Simulation summary

- a-InGaZnO₄, O atom (bonded to 2 In and 1 Ga; 2.82 Å from the defect) at an O vacancy holding two H (charge +2; as one H on metal and a hydroxyl; the missing O was bonded to 3 In and 1 Zn; nearest metals In at 1.8 Å, Zn at 2.0 Å, In at 2.4 Å, In at 2.6 Å and Ga at 3.5 Å): DFT (r2SCAN) (remark: not checked against measurements; a learned potential made the glass; includes a lasting rearrangement of the glass; without the cell's charged background, about 0.2 eV higher per unit of positive charge; with the core hole its sign may differ) O 1s binding energy shift in the initial-state approximation, relative to the O mean in the pristine film 0.00 eV, O 1s BE shift (initial state only, same atom, defective minus pristine) 0.15 eV